DFT results

orthorhombic NiSc [Cmcm]
functional: SevenNet-l3i5 (machine-learned potential)
remark: without LO-TO splitting
top optical phonon: 201 cm-1

orthorhombic ZrRhPdAu [Pmmm], +1.6% [010] uniaxial strain, lateral dimensions fixed
functional: HSE06
remark: without LO-TO splitting
top optical phonon: 187 cm-1

tetragonal cadmium tin nitride [I-42d]
functional: WC
remark: without LO-TO splitting
top optical phonon: 631 cm-1

hexagonal Zr2InZn6 [P6/mmm]
functional: SG4
remark: without LO-TO splitting
top optical phonon: 229 cm-1

ZrGe2 [Fddd], on the lattice of TaGe2
functional: r2SCAN
remark: without LO-TO splitting
top optical phonon: 326 cm-1

cubic La3Al [Pm-3m]
functional: PBEsol
remark: without LO-TO splitting
top optical phonon: 157 cm-1

CsKTl2O2 [Cm]
functional: MACE-MPA-0 (machine-learned potential)
remark: without LO-TO splitting
top optical phonon: 320 cm-1

tetragonal TaNbZn [P4/nmm]
functional: PBEsol
remark: without LO-TO splitting
top optical phonon: 220 cm-1

trigonal Hf2Pt2Se7Te [P3m1], at a pressure of 2 GPa
functional: r2SCAN+rVV10
remark: without LO-TO splitting
top optical phonon: 232 cm-1

monoclinic NbAsP [C2/m], under +2.4% shear between [001] and [010]
functional: PBEsol
remark: without LO-TO splitting
top optical phonon: 376 cm-1

monoclinic TaNbCS2 [C2/m], fixed TaNbCSe2 cell
functional: rVV10
remark: without LO-TO splitting
top optical phonon: 560 cm-1

HfPtSi [Pnma]
functional: PBEsol
remark: without LO-TO splitting
top optical phonon: 400 cm-1

triclinic Ge4RuP4 [P1], -1.5% isotropic strain within the (001) plane
functional: HSE06
remark: without LO-TO splitting
top optical phonon: 440 cm-1

tetragonal Zr4Zn3In [P4/mmm]
functional: HSE06
remark: without LO-TO splitting
top optical phonon: 250 cm-1

hexagonal cesium magnesium iodide [P63/mmc]
functional: r2SCAN
remark: without LO-TO splitting
top optical phonon: 267 cm-1

MgFePt2 [P4/mmm]
functional: EAM (force field)
remark: doubtful: it relaxed to a cell whose proportions differ from the given one's by over 8%; without LO-TO splitting
top optical phonon: 263 cm-1